DFT results

## SiH2Br(ads) → SiHBr(ads) + H(ads) on the Mo(321) surface
harmonic transition-state theory on r2SCAN+rVV10//rev-vdW-DF2 results
remark: the same calculation in rev-vdW-DF2 missed its lab check on barriers; the saddle has no imaginary mode on a rigid slab
log10 of the rate constant of the forward reaction in s⁻¹ at 200 °C: 12.4
log10 of the rate constant of the forward reaction in s⁻¹ at 300 °C: 12.4
log10 of the rate constant of the forward reaction in s⁻¹ at 400 °C: 12.4
base-10 logarithm of the per-site reverse rate constant in s⁻¹ at 300 °C and unit coverages: 4.7

## the reaction Ir(cyclo[CCHCHCHCH])(cod)* → Ir(cod)* + cyclo[CCHCHCHCH]* on Ir(211), cod: 1,5-cyclooctadiene
harmonic transition-state theory on optB88-vdW//rev-vdW-DF2 results
remark: the same calculation in rev-vdW-DF2 missed its lab check on barriers; no saddle, and the path may rise further
log10 of the rate constant of the forward reaction in s⁻¹ at 200 °C: 6.5
log10 of the rate constant of the forward reaction in s⁻¹ at 300 °C: 7.6
log10 of the rate constant of the forward reaction in s⁻¹ at 400 °C: 8.4
base-10 logarithm of the per-site reverse rate constant in s⁻¹ at 300 °C and unit coverages: 4.9

## reaction Rh(MeCp)(chd)* → Rh(MeCp)* + chd* on Rh(111), chd: 1,3-cyclohexadiene
harmonic transition-state theory on rev-vdW-DF2 results
remark: this method missed its lab check on barriers; the saddle is mainly another motion than the bond's breaking
log10 of the rate constant of the forward reaction in s⁻¹ at 200 °C: 3.5
log10 of the rate constant of the forward reaction in s⁻¹ at 300 °C: 5.1
log10 of the rate constant of the forward reaction in s⁻¹ at 400 °C: 6.2
base-10 logarithm of the per-site reverse rate constant in s⁻¹ at 300 °C and unit coverages: -13.1
log10 of the reactive sticking coefficient at 300 °C: -0.5

## reaction CoO(iPr-amd)* → CoO* + iPr-amd* on Co(0001), iPr-amd: N,N'-diisopropylacetamidinate
harmonic transition-state theory on RPBE//rev-vdW-DF2 results
log10 of the rate constant of the forward reaction in s⁻¹ at 200 °C: 1.4
log10 of the rate constant of the forward reaction in s⁻¹ at 300 °C: 3.4
log10 of the rate constant of the forward reaction in s⁻¹ at 400 °C: 4.8
base-10 logarithm of the per-site reverse rate constant in s⁻¹ at 300 °C and unit coverages: 7.8

## decomposition of surface-bound Ta(CH3)Cl2 to surface-bound TaCl2 and CH3 on aluminum-terminated Al3Ta(110)
harmonic transition-state theory on rev-vdW-DF2 results
remark: this method missed its lab check on barriers
log10 of the rate constant of the forward reaction in s⁻¹ at 200 °C: 7.0
log10 of the rate constant of the forward reaction in s⁻¹ at 300 °C: 8.2
log10 of the rate constant of the forward reaction in s⁻¹ at 400 °C: 9.0
base-10 logarithm of the per-site reverse rate constant in s⁻¹ at 300 °C and unit coverages: 7.9

## Al(CH3CH(CH2)CH3)2I* → Al(CH3CH(CH2)CH3)2* + I* on the Al-terminated γ-TiAl(110) surface
harmonic transition-state theory on r2SCAN+rVV10//rev-vdW-DF2 results
remark: the same calculation in rev-vdW-DF2 missed its lab check on barriers; only an estimate, as no saddle converged; the slab's lower magnetic state isn't used
log10 of the rate constant of the forward reaction in s⁻¹ at 200 °C: 11.8
log10 of the rate constant of the forward reaction in s⁻¹ at 300 °C: 12.0
log10 of the rate constant of the forward reaction in s⁻¹ at 400 °C: 12.1
base-10 logarithm of the per-site reverse rate constant in s⁻¹ at 300 °C and unit coverages: 11.0
log10 of the reactive sticking coefficient at 300 °C: 0.0

## SiH2F2(ads) → SiH2F(ads) + F(ads) on the W(110) surface
harmonic transition-state theory on r2SCAN+rVV10//rev-vdW-DF2 results
remark: the same calculation in rev-vdW-DF2 missed its lab check on barriers; it probably has a faster way to split
log10 of the rate constant of the forward reaction in s⁻¹ at 200 °C: 8.2
log10 of the rate constant of the forward reaction in s⁻¹ at 300 °C: 9.0
log10 of the rate constant of the forward reaction in s⁻¹ at 400 °C: 9.5
base-10 logarithm of the per-site reverse rate constant in s⁻¹ at 300 °C and unit coverages: 9.7
log10 of the reactive sticking coefficient at 300 °C: 0.0

## elementary step CH2C(O)O* + * → CH2* + CO2* on Ru(0001)
harmonic transition-state theory on RPBE//rev-vdW-DF2 results
log10 of the rate constant of the forward reaction in s⁻¹ at 200 °C: 3.9
log10 of the rate constant of the forward reaction in s⁻¹ at 300 °C: 5.7
log10 of the rate constant of the forward reaction in s⁻¹ at 400 °C: 7.0
base-10 logarithm of the per-site reverse rate constant in s⁻¹ at 300 °C and unit coverages: 6.7

## the reaction Hacac* → acac* + H* on Ni/Si-terminated NiSi(111), Hacac: acetylacetone (enol), acac: acetylacetonate
harmonic transition-state theory on RPBE//rev-vdW-DF2 results
log10 of the rate constant of the forward reaction in s⁻¹ at 200 °C: 13.0
log10 of the rate constant of the forward reaction in s⁻¹ at 300 °C: 13.1
log10 of the rate constant of the forward reaction in s⁻¹ at 400 °C: 13.1
base-10 logarithm of the per-site reverse rate constant in s⁻¹ at 300 °C and unit coverages: 1.1
log10 of the reactive sticking coefficient at 300 °C: -7.1

## cyclo[CH(SiH3)CHCHCHCH](ads) → cyclo[CH(SiH2)CHCHCHCH](ads) + H(ads) over Si-terminated CoSi2 (111)
harmonic transition-state theory on r2SCAN+rVV10//rev-vdW-DF2 results
remark: the same calculation in rev-vdW-DF2 missed its lab check on barriers; DFT didn't follow the whole path
log10 of the rate constant of the forward reaction in s⁻¹ at 200 °C: 6.4
log10 of the rate constant of the forward reaction in s⁻¹ at 300 °C: 7.6
log10 of the rate constant of the forward reaction in s⁻¹ at 400 °C: 8.4
base-10 logarithm of the per-site reverse rate constant in s⁻¹ at 300 °C and unit coverages: -2.5
log10 of the reactive sticking coefficient at 300 °C: -2.6

## decomposition of adsorbed CHCHCH to adsorbed C2H2 and adsorbed CH on Al/Ni-terminated NiAl(110)
harmonic transition-state theory on rev-vdW-DF2 results
remark: this method missed its lab check on barriers
log10 of the rate constant of the forward reaction in s⁻¹ at 200 °C: 3.2
log10 of the rate constant of the forward reaction in s⁻¹ at 300 °C: 4.9
log10 of the rate constant of the forward reaction in s⁻¹ at 400 °C: 6.1
base-10 logarithm of the per-site reverse rate constant in s⁻¹ at 300 °C and unit coverages: 4.9

## decomposition of adsorbed CH2N to adsorbed HCN and adsorbed H on the nitrogen-terminated (10-11) face of ε-TaN
harmonic transition-state theory on r2SCAN+rVV10//rev-vdW-DF2 results
remark: the same calculation in rev-vdW-DF2 missed its lab check on barriers
log10 of the rate constant of the forward reaction in s⁻¹ at 200 °C: 7.3
log10 of the rate constant of the forward reaction in s⁻¹ at 300 °C: 8.4
log10 of the rate constant of the forward reaction in s⁻¹ at 400 °C: 9.2
base-10 logarithm of the per-site reverse rate constant in s⁻¹ at 300 °C and unit coverages: 0.8

## reaction C2* → 2 C* on Si-terminated MnP-type RhSi(011) (axes b < a < c)
harmonic transition-state theory on r2SCAN+rVV10//rev-vdW-DF2 results
remark: the same calculation in rev-vdW-DF2 missed its lab check on barriers; the surface itself rearranges
log10 of the rate constant of the forward reaction in s⁻¹ at 200 °C: -18.8
log10 of the rate constant of the forward reaction in s⁻¹ at 300 °C: -13.2
log10 of the rate constant of the forward reaction in s⁻¹ at 400 °C: -9.3
base-10 logarithm of the per-site reverse rate constant in s⁻¹ at 300 °C and unit coverages: -0.8

## loss of one Cl atom from adsorbed MoCl5 to the surface, forming MoCl4* and Cl*, on Si-terminated MoSi2(112) in the tetragonal phase
harmonic transition-state theory on optB88-vdW//rev-vdW-DF2 results
remark: the same calculation in rev-vdW-DF2 missed its lab check on barriers
log10 of the rate constant of the forward reaction in s⁻¹ at 200 °C: 12.9
log10 of the rate constant of the forward reaction in s⁻¹ at 300 °C: 12.9
log10 of the rate constant of the forward reaction in s⁻¹ at 400 °C: 13.0
base-10 logarithm of the per-site reverse rate constant in s⁻¹ at 300 °C and unit coverages: 6.7
log10 of the reactive sticking coefficient at 300 °C: 0.0

## decomposition of surface-bound Al(C2H5)Br to surface-bound AlBr and C2H5 on aluminum-terminated Al3Ti(110)
harmonic transition-state theory on rev-vdW-DF2 results
remark: this method missed its lab check on barriers
log10 of the rate constant of the forward reaction in s⁻¹ at 200 °C: 7.9
log10 of the rate constant of the forward reaction in s⁻¹ at 300 °C: 8.7
log10 of the rate constant of the forward reaction in s⁻¹ at 400 °C: 9.2
base-10 logarithm of the per-site reverse rate constant in s⁻¹ at 300 °C and unit coverages: 12.5

## elementary step CCHCHCHC* → CCHCHCC* + H* at the Al/Sc-terminated (111) surface of Al3Sc
harmonic transition-state theory on r2SCAN+rVV10//rev-vdW-DF2 results
remark: the same calculation in rev-vdW-DF2 missed its lab check on barriers; a much lower path may exist
log10 of the rate constant of the forward reaction in s⁻¹ at 200 °C: 1.8
log10 of the rate constant of the forward reaction in s⁻¹ at 300 °C: 3.8
log10 of the rate constant of the forward reaction in s⁻¹ at 400 °C: 5.2
base-10 logarithm of the per-site reverse rate constant in s⁻¹ at 300 °C and unit coverages: 5.3